Calculated properties

monoclinic Li2YPuTe4 (P2/m) was studied in r2SCAN+rVV10 shifted to the HSE06 gap, where its refractive index at 589 nm (nearly perpendicular to the bc plane) equals 2.86, its refractive index at 589 nm (along b) equals 3.12 and its refractive index at 589 nm (at 5° from c) equals 3.23.
monoclinic KSeCN (P2_1/c) was studied in r2SCAN+rVV10 shifted to the HSE06 gap, where its refractive index at 589 nm (at 43° from a) equals 1.64, its refractive index at 589 nm (at 30° from c) equals 1.92 and its refractive index at 589 nm (along b) equals 1.99.
Within r2SCAN+U shifted to the HSE06 gap, ZnV3O8 (P21/m) is found to have a refractive index at 589 nm (at 15° from a) of 2.23, a refractive index at 589 nm (along b) of 2.29 and a refractive index at 589 nm (at 19° from c) of 2.86.
anti-Ruddlesden–Popper Ca4Bi2O was studied in r2SCAN shifted to the HSE06 gap + spin-orbit coupling, where its refractive index at 589 nm (across c) equals 3.44 and its refractive index at 589 nm (along c) equals 3.57.
Within r2SCAN+rVV10 shifted to the HSE06 gap, rhombohedral GdAt3 (R-3) is found to have a refractive index at 589 nm (across c) of 2.28 and a refractive index at 589 nm (along c) of 2.25.
Within r2SCAN shifted to the HSE06 gap, monoclinic KBaBP2O8 (Cc) is found to have a refractive index at 589 nm (nearly perpendicular to the ab plane) of 1.58, a refractive index at 589 nm (at 3° from a) of 1.59 and a refractive index at 589 nm (along b) of 1.60.
Within r2SCAN+rVV10 shifted to the HSE06 gap, C18H14N4S3 (C2/c) is found to have a refractive index at 589 nm (along a) of 1.62, a refractive index at 589 nm (along b) of 2.42 and a refractive index at 589 nm (perpendicular to the ab plane) of 2.58.
monoclinic PdSnS4 (P2/m) was studied in r2SCAN+rVV10 shifted to the HSE06 gap, where its refractive index at 589 nm (perpendicular to the ab plane) equals 3.48, its refractive index at 589 nm (along b) equals 4.02 and its refractive index at 589 nm (along a) equals 4.16.
Within r2SCAN shifted to the HSE06 gap, monoclinic NaBiP4O12 (P2_1/c) is found to have a refractive index at 589 nm (along b) of 1.68, a refractive index at 589 nm (at 4° from a) of 1.70 and a refractive index at 589 nm (nearly perpendicular to the ab plane) of 1.73.
orthorhombic RbBaZnF6 (Imma) was studied in r2SCAN shifted to the HSE06 gap, where its refractive index at 589 nm (along a) equals 1.48, its refractive index at 589 nm (along b) equals 2.05 and its refractive index at 589 nm (along c) equals 2.12.
monoclinic Cs2RbLaCl6 (C2/m) was studied in r2SCAN+rVV10 shifted to the HSE06 gap, where its refractive index at 589 nm (at 20° from a) equals 1.62, its refractive index at 589 nm (along b) equals 1.62 and its refractive index at 589 nm (at 12° from c) equals 1.63.
orthorhombic FrCl3 (Pnma) was studied in r2SCAN+rVV10 shifted to the HSE06 gap, where its refractive index at 589 nm (along a) equals 2.11, its refractive index at 589 nm (along b) equals 1.61 and its refractive index at 589 nm (along c) equals 2.16.
Within r2SCAN+rVV10 shifted to the HSE06 gap, orthorhombic Cs3Ca2H7 (Cmmm) is found to have a refractive index at 589 nm (along a) of 1.81, a refractive index at 589 nm (along b) of 1.80 and a refractive index at 589 nm (along c) of 1.81.
Within r2SCAN shifted to the HSE06 gap, tetragonal Ta4Ni5Sn5 (I-4) is found to have a refractive index at 589 nm (across c) of 4.76 and a refractive index at 589 nm (along c) of 5.35.
Within r2SCAN shifted to the HSE06 gap, rhombohedral Eu6TeO12 (R-3) is found to have a refractive index at 589 nm (across c) of 2.15 and a refractive index at 589 nm (along c) of 2.05.
Within r2SCAN+rVV10 shifted to the HSE06 gap, triclinic C2H6ClN5O4 (P-1) is found to have a refractive index at 589 nm (at 50° from c) of 1.51, a refractive index at 589 nm (at 30° from b) of 1.73 and a refractive index at 589 nm (at 42° from c) of 1.76.
Within r2SCAN shifted to the HSE06 gap, trigonal Lu2O2Se (P-3m1) is found to have a refractive index at 589 nm (across c) of 2.35 and a refractive index at 589 nm (along c) of 2.39.
triclinic C14H26CoO20S2 (P-1) was studied in r2SCAN+U+rVV10 shifted to the HSE06 gap, where its refractive index at 589 nm (at 24° from b) equals 1.53, its refractive index at 589 nm (at 11° from a) equals 1.77 and its refractive index at 589 nm (at 14° from c) equals 1.84.
monoclinic SbH3C2O4F6 (Cc) was studied in r2SCAN+rVV10 shifted to the HSE06 gap, where its refractive index at 589 nm (at 61° from a) equals 1.44, its refractive index at 589 nm (along b) equals 1.48 and its refractive index at 589 nm (at 18° from c) equals 1.61.
Within r2SCAN+rVV10 shifted to the HSE06 gap, triclinic C20H28Cu3N4O16 (P-1) is found to have a refractive index at 589 nm (at 32° from c) of 1.56, a refractive index at 589 nm (at 29° from a) of 1.64 and a refractive index at 589 nm (at 28° from b) of 1.74.
Within r2SCAN shifted to the HSE06 gap, Sr5Ga6O14 (P21/c) is found to have a refractive index at 589 nm (along b) of 1.78, a refractive index at 589 nm (nearly perpendicular to the bc plane) of 1.78 and a refractive index at 589 nm (at 6° from c) of 1.80.
monoclinic Tb3Si2S8I (C2/c) was studied in r2SCAN shifted to the HSE06 gap, where its refractive index at 589 nm (at 42° from c) equals 2.57, its refractive index at 589 nm (along b) equals 2.58 and its refractive index at 589 nm (at 32° from a) equals 2.59.
Within r2SCAN+rVV10 shifted to the HSE06 gap, C11H8Cl2CuN2O (P-1) is found to have a refractive index at 589 nm (at 40° from a) of 1.70, a refractive index at 589 nm (at 31° from b) of 1.99 and a refractive index at 589 nm (at 21° from c) of 2.02.
triclinic C11H12ClNO3 (P-1) was studied in r2SCAN+rVV10 shifted to the HSE06 gap, where its refractive index at 589 nm (at 46° from b) equals 1.60, its refractive index at 589 nm (at 48° from b) equals 1.84 and its refractive index at 589 nm (at 34° from c) equals 1.96.
triclinic C5H6ClN3O2 (P-1) was studied in r2SCAN+rVV10 shifted to the HSE06 gap, where its refractive index at 589 nm (nearly perpendicular to the bc plane) equals 1.53, its refractive index at 589 nm (at 46° from b) equals 1.96 and its refractive index at 589 nm (at 23° from c) equals 2.15.
monoclinic BaAgInTe3 (P2_1/m) was studied in r2SCAN+rVV10 shifted to the HSE06 gap, where its refractive index at 589 nm (at 29° from a) equals 3.19, its refractive index at 589 nm (along b) equals 3.25 and its refractive index at 589 nm (at 21° from c) equals 3.30.
Within r2SCAN shifted to the HSE06 gap, tetragonal RbHgClF2 (P4/mmm) is found to have a refractive index at 589 nm (across c) of 1.73 and a refractive index at 589 nm (along c) of 1.90.
Within r2SCAN shifted to the HSE06 gap, trigonal K3NaCu2F9 (P-3m1) is found to have a refractive index at 589 nm (across c) of 1.88 and a refractive index at 589 nm (along c) of 1.76.
Within r2SCAN+U shifted to the HSE06 gap, CoCrO4 (Pnma) is found to have a refractive index at 589 nm (along a) of 2.62, a refractive index at 589 nm (along b) of 2.46 and a refractive index at 589 nm (along c) of 2.44.
rhombohedral Mn2AlCr3S8 (R-3m) was studied in r2SCAN shifted to the HSE06 gap, where its refractive index at 589 nm (across c) equals 2.93 and its refractive index at 589 nm (along c) equals 2.92.
Within r2SCAN+rVV10 shifted to the HSE06 gap, triclinic Ag(C2H6N2S)(CN) (P-1) is found to have a refractive index at 589 nm (at 41° from a) of 1.72, a refractive index at 589 nm (at 51° from a) of 1.88 and a refractive index at 589 nm (at 16° from c) of 2.04.
monoclinic CsRbFe2Se4 (C2) was studied in r2SCAN+rVV10 shifted to the HSE06 gap, where its refractive index at 589 nm (along b) equals 2.48, its refractive index at 589 nm (nearly perpendicular to the bc plane) equals 2.55 and its refractive index at 589 nm (at 7° from c) equals 2.90.